Computed values

At the PET-OMat-S (machine-learned potential) level, a (100)-oriented surface of stishovite (silica) [#136] (12.7 Å thin film) shows a surface energy of 0.99 J/m^2. As measured, SiO2 (amorphous) has a mean surface energy of 0.26 J/m² (296 K, total surface energy, anhydrous, heat of solution).

At the GGA-PBEsol level, an orthorhombic Nb2RhGa(110) slab [#47] (11.6 Å thin film) shows a surface energy of 2.01 J/m^2.

According to GGA-PBEsol, a hexagonal LiC6(10-10) slab [#191] (14.9 Å thin film) has a surface energy of 4.06 J/m^2.

According to MEAM (force field), an epsilon-manganese(0001) slab (8.0 Å thin film) has a surface energy of 1.35 J/m^2.

According to r²SCAN, an AuCu3-type YSn3(111) slab (10.7 Å thin film) has a surface energy of 0.42 J/m^2.

At the GGA-PBEsol level, the (010) surface of HfZrO4 [Cmmm] (6.9 Å film) shows a surface energy of 0.91 J/m^2.

At the PET-OMat-S+D3(BJ) (machine-learned potential) level, a hexagonal germanium dioxide(0001) slab (5.6 Å thin film) shows a surface energy of 1.75 J/m^2.

At the PET-MAD-S 1.6 (machine-learned potential) level, a PbCl2-type calcium fluoride(001) slab (13.9 Å thin film) shows a surface energy of 0.67 J/m^2. Measurements on CaF2 (fluorite, Fm-3m) find a surface energy of 0.45 J/m² (controlled cleavage).

At the vdW-DF-cx level, a delafossite copper indium oxide(11-20) slab [#166] (10.1 Å thin film) (remark: doubtful: it includes the strain energy of another functional's geometry) shows a surface energy of 1.17 J/m^2.

At the LDA level, a rock salt niobium carbide(001) slab (13.3 Å thin film) shows a surface energy of 1.76 J/m^2. Experiment gives NbC (Fm-3m) a mean surface energy of 2.35 J/m².

According to GGA-PBEsol, a monoclinic Ga2PAs(001) slab [#12] (20.0 Å thin film) has a surface energy of 0.96 J/m^2.

According to MACE-MPA-0 (machine-learned potential), a rock salt indium nitride(001) slab (7.0 Å thin film) has a surface energy of 0.77 J/m^2.

According to GGA-PBE, a (010)-oriented surface of costibite (cobalt antimony sulfide) (9.6 Å thin film) has a surface energy of 1.16 J/m^2.

According to revPBE, a monoclinic AlGaO3(100) slab [#12] (10.4 Å thin film) (remark: doubtful: it includes the strain energy of another functional's geometry) has a surface energy of 0.64 J/m^2.

At the MACE-MPA-0 (machine-learned potential) level, a tetragonal SrPbHf2O6(100) slab [#121] (5.7 Å thin film) shows a surface energy of 0.91 J/m^2.

According to PET-OMat-S (machine-learned potential), the (100) surface of Nb4V2C3N3 [C2/m] (4.6 Å film) has a surface energy of 2.30 J/m^2.